TaF5 + SiHCl → Ta(SiHClF)F4 (insertion, gas phase) by PBE0-D3(BJ)//ωB97X-D3(BJ) (remark: the same calculation in ωB97M-V missed its lab check on transition metals' reaction enthalpies) → enthalpy of reaction at 298 K -154.7 kJ mol⁻¹